Simulation summary

DFT-r2SCAN predicts that intermetallic Ba2Sr2Ag3 (C2/m) has a quadrupole coupling size (Sr) of 41.8 MHz and a highest NQR line (Sr) of 6.46 MHz.

DFT-r2SCAN predicts that Nb4GeC2N (P-6m2) has a mean Bader basin volume (Nb) of 12.0 Å³, a mean Bader basin volume (Ge) of 20.0 Å³, a mean Bader basin volume (C) of 11.1 Å³ and a mean Bader basin volume (N) of 12.1 Å³.